DFT results

Compound	Case	Theory	Remark	Result
amorphous Si3N4 with 4.3×10¹⁴ cm⁻² NH2 and 4.3×10¹⁴ cm⁻² NH	reaction [C5H7O2]* + MoOF4 → F* + [C5H7O2]MoOF3 at a full inhibitor layer of acetylacetone (enol) (bound by Hacac + NH2* → C5H7O2* + NH3; 3.4 per nm²), less one molecule per cell,, surface cell area 1.16 nm², p = 10 Pa	transition-state theory on HSE06-D3(BJ)//r2SCAN+rVV10	not checked against measurements; an unconfirmed saddle; its edge-sharing tetrahedra may be unusually reactive; one patch of a glass that a learned potential made; the slab has a lower form; with estimated vibrations	log10 of the forward rate constant from the adsorbed state (s⁻¹) at 400 °C -5.6
clean W(110) surface	reaction MoCp2H2 → MoH(C5H5)2* + H* (MoCp2H2 = bis(cyclopentadienyl)dihydridomolybdenum) at a full inhibitor layer of bis(dimethylamino)dimethylsilane (bound by SiMe2(NMe2)2 → SiC4H12N* + C2H6N*; 1.3 per nm²), surface cell area 1.48 nm², p = 10 Pa	transition-state theory on rev-vdW-DF2//r2SCAN+rVV10	not checked against measurements; from a constrained structure, not a true saddle; the inhibitors move aside, over an unknown barrier; the top may be a constrained point on the way into the layer; with estimated vibrations	log10 of the forward rate constant from the adsorbed state (s⁻¹) at 250 °C -7.5
amorphous SiO2 with 4.1×10¹⁴ OH/cm²	reaction O-H* + HfCp(OMe)3 → O-Hf(OMe)3* + CpH (HfCp(OMe)3 = (cyclopentadienyl)trimethoxohafnium), surface cell area 1.45 nm², p = 10 Pa	transition-state theory on optB88-vdW//r2SCAN+rVV10	r2SCAN+rVV10 missed its lab check on sticking probabilities; one patch of a glass that a learned potential made; the adsorbed and transition states count from slightly different forms of the surface; the reference surface relaxed to a lower form; the slab has a lower form; with estimated vibrations	log10 of the forward rate constant from the adsorbed state (s⁻¹) at 250 °C 1.0
Si(100)-(2×1), with one H on each dimer atom	reaction Hacac → C5H8O2* (in which the surface's Si-Si bond parts; Hacac = acetylacetone (enol)), 1.18 nm² cell, gas at 10 Pa	transition-state theory on optB88-vdW//r2SCAN+rVV10	r2SCAN+rVV10 missed its lab check on sticking probabilities; with estimated vibrations	log10 of the forward rate constant from the adsorbed state (s⁻¹) at 250 °C -1.9
clean Cu(111) surface	reaction Hf(MeCp)2Me(OMe) → Hf(MeCp)2(OMe)* + Me* (Hf(MeCp)2Me(OMe) = methoxo(methyl)bis(methylcyclopentadienyl)hafnium) at a full inhibitor layer of butanethiol (bound by BuSH → C4H9S* + ½ H2; 6.1 per nm²), surface cell area 1.48 nm², p = 10 Pa	transition-state theory on optB88-vdW//r2SCAN+rVV10	not checked against measurements; a surface atom is drawn up, over an unknown barrier; from a constrained structure, not a true saddle; with estimated vibrations	log10 of the forward rate constant from the adsorbed state (s⁻¹) at 250 °C -14.8
hydroxylated m-ZrO2(-111) with 4.5 bridging OH/nm²	reaction BuPO3H2 → O2P(OH)Bu* + H* (by O-H scission; BuPO3H2 = butylphosphonic acid), surface cell area 1.33 nm², p = 10 Pa	transition-state theory on ωB97M-V//r2SCAN+rVV10	r2SCAN+rVV10 missed its lab check on sticking probabilities; a lower path may exist; includes a rearrangement of the surface	log10 of the forward rate constant from the adsorbed state (s⁻¹) at 250 °C 13.0
clean Mo(110) surface	reaction Mo(PhEt)2 → Mo(PhEt)* + PhEt* (Mo(PhEt)2 = bis(ethylbenzene)molybdenum) at a full inhibitor layer of acetylacetone (enol) (bound by Hacac → C5H7O2* + ½ H2; 3.3 per nm²), less one molecule per cell,, surface cell area 1.54 nm², p = 10 Pa	transition-state theory on rev-vdW-DF2//r2SCAN+rVV10	not checked against measurements; from a constrained structure, not a true saddle; the top may be a constrained point on the way into the layer; with estimated vibrations	log10 of the forward rate constant from the adsorbed state (s⁻¹) at 250 °C -16.2
clean C54-TiSi2(001)	reaction Hf(NMe2)4 → Hf(NMe2)3* + NMe2* (Hf(NMe2)4 = tetrakis(dimethylamido)hafnium) at a full inhibitor layer of 3-hexyne (bound by hexyne → C6H9* + H*; 2.6 per nm²), surface cell area 1.57 nm², p = 10 Pa	transition-state theory on rev-vdW-DF2//r2SCAN+rVV10	not checked against measurements; the slab has a lower form; with estimated vibrations	log10 of the forward rate constant from the adsorbed state (s⁻¹) at 250 °C -16.2
amorphous HfO2 with 6.7 OH per nm²	reaction O-H* + HfCp2Cl2 → O-Hf(C5H5)Cl2* + CpH (HfCp2Cl2 = dichlorobis(cyclopentadienyl)hafnium) at a full inhibitor layer of acetylacetone (enol) (bound by Hacac + OH* → C5H7O2* + H2O; 3.3 per nm²), less one molecule per cell,, 1.19 nm² cell, gas at 10 Pa	transition-state theory on rev-vdW-DF2//r2SCAN+rVV10	not checked against measurements; from a constrained structure, not a true saddle; one patch of a glass that a learned potential made; with estimated vibrations	log10 of the forward rate constant from the adsorbed state (s⁻¹) at 250 °C -13.3
amorphous Al2O3 with 7.2×10¹⁴ OH/cm²	reaction MoCl5 → MoCl4* + Cl* at a full inhibitor layer of bis(dimethylamino)dimethylsilane (bound by SiMe2(NMe2)2 + H* → SiC4H12N* + C2H7N; 1.8 per nm²), less one molecule per cell,, surface cell area 1.11 nm², p = 10 Pa	transition-state theory on optB88-vdW//r2SCAN+rVV10	not checked against measurements; one patch of a glass that a learned potential made; the slab has a lower form; with estimated vibrations	log10 of the forward rate constant from the adsorbed state (s⁻¹) at 400 °C 4.7
bare Ru(0001)	reaction Ru(tmm)(CO)3 → Ru(tmm)(CO)2* + CO* (Ru(tmm)(CO)3 = tricarbonyl(trimethylenemethane)ruthenium) at a full inhibitor layer of acetylacetone (enol) (bound by Hacac → C5H7O2* + ½ H2; 2.5 per nm²), less one molecule per cell,, 1.57 nm² cell, gas at 10 Pa	transition-state theory on optB88-vdW//r2SCAN+rVV10	not checked against measurements; from a constrained structure, not a true saddle; the top may be a constrained point on the way into the layer; with estimated vibrations	log10 of the forward rate constant from the adsorbed state (s⁻¹) at 250 °C 5.1
amorphous TiO2 with 4.1 OH per nm²	reaction O-[C4H12NSi]* + Hf(NMe2)4 → O-Hf(NMe2)3* + [C4H12NSi]NMe2* (Hf(NMe2)4 = tetrakis(dimethylamido)hafnium) at a full inhibitor layer of bis(dimethylamino)dimethylsilane (bound by SiMe2(NMe2)2 + H* → SiC4H12N* + C2H7N; 2.0 per nm²), 1.46 nm² cell, gas at 10 Pa	transition-state theory on optB88-vdW//r2SCAN+rVV10	not checked against measurements; from a constrained structure, not a true saddle; one patch of a glass that a learned potential made; the true top may be higher; with estimated vibrations	log10 of the forward rate constant from the adsorbed state (s⁻¹) at 250 °C -1.3